Computed values

formula; space group; system; functional; substitution energy [eV]
GaB₂As₃; P3m1, #156; Cd_B defect (site 1 of 4), 1 out of 16; r²SCAN; 1.08